Computed values

formula & space group & case & method & remark & formation energy [eV] \\
\hline
B6P3AsSb2 & Cm & neutral As self-interstitial (As_i), 36-atom cell, μi = μi(pure element) & LDA & doubtful: it includes the strain energy of another functional's geometry & 5.5 \\
Nb3VN4 & P3m1 & neutral Nb vacancy (site 3 of 3), 32-atom cell, from the pure elements & LDA & doubtful: it includes the strain energy of another functional's geometry & 3.8 \\
ordered Hf0.25Zr0.75 & Pmm2 & neutral Zr antisite on the Hf site (Zr_Hf), hafnium-rich, 32 atoms/cell & r²SCAN+SOC & doubtful: it includes the strain energy of another functional's geometry & 0.0 \\
TiNbMo6 & P4/mmm & neutral Ti vacancy (V_Ti), 32-atom cell, μi = μi(pure element) & GGA-PBEsol & - & 4.2 \\
La2GeBr2 & P-3m1 & neutral Br antisite on the La site (Br_La), 35-atom cell, μi = μi(pure element) & rVV10 & - & 2.4 \\
Ti4RhPd & P4/mmm & neutral Rh vacancy (V_Rh), 54-atom cell, μi = μi(pure element) & mBEEF & doubtful: it includes the strain energy of another functional's geometry & 2.8 \\
In2GaAl3Sb6 & Pmm2 & neutral Al vacancy (V_Al) (site 2 of 2), 48-atom cell, μi = μi(pure element) & PET-OMat-S (machine-learned potential) & - & 2.2 \\
LuPb2SbO6 & C2/m & neutral O self-interstitial (O_i), 30-atom cell, μi = μi(pure element) & GGA-PBEsol & doubtful: the cell's symmetry or starting geometry may have kept it from a lower structure & 2.7 \\
Ga4AlAs3Sb2 & Cm & neutral As vacancy (V_As) (next to 1 Al and 3 Ga), 30-atom cell, μi = μi(pure element) & r²SCAN & doubtful & 3.8 \\
Ca3Mg2Au3 & P-31m & neutral Ca vacancy (V_Ca), 48-atom cell, μi = μi(pure element) & LDA & doubtful: it includes the strain energy of another functional's geometry & 3.0 \\
In3Al5P6Sb2 & Cm & neutral In vacancy (site 1 of 3), 48-atom cell, from the pure elements & GGA-PBEsol & - & 2.9 \\
orthorhombic MnNiGe & Pnma & neutral Ni vacancy, 24-atom cell, from the pure elements & HSE & doubtful: it includes the strain energy of another functional's geometry & 1.1 \\